[HSEsol] W3GaC2 [P6_3/mmc, hexagonal], (0001)-plane biaxial strain: -2.4%: electronic density of states near the Fermi level (within about 0.4 eV) = 0.520 states/eV per atom
[DFT-HSE06] PdSnSe4 [P2_1/c, monoclinic]: electronic density of states near the Fermi level (within about 0.4 eV) = 0.252 states/eV per atom
[DFT (LDA)] NbSnTeS2Se [Cm, monoclinic]: electronic density of states near the Fermi level (within about 0.4 eV) = 0.415 states/eV per atom
[DFT-r2SCAN] BaGd2S3 [C2/m]: electronic density of states near the Fermi level (within about 0.4 eV) = 0.449 states/eV per atom, maximum local spin moment = 7.083 Bohr magnetons